the gas-phase dissociative ionization e⁻ + Pd(OH)2 → Pd(OH)⁺ + OH + 2 e⁻ / r2SCAN-D4//ωB97X-D3(BJ) (remark: not checked against measurements) / 0 K thermochemical threshold energy: 11.62 eV